Simulation summary

GaAuCl4 in Cmmm by PBE+D3(BJ) => formation energy -0.67 eV/atom
Mg8SSe4Te3 in P3m1 by DFT (LDA) (remark: doubtful: it includes the strain energy of another functional's geometry) => formation energy -1.11 eV/atom
Sn2HfTiO6 in I4mm by DFT (PBEsol) => formation energy -2.42 eV/atom
SnCa in Cmcm by WC => formation energy -0.74 eV/atom; vs experimental value: formation enthalpy = -38 kcal/mol (298 K)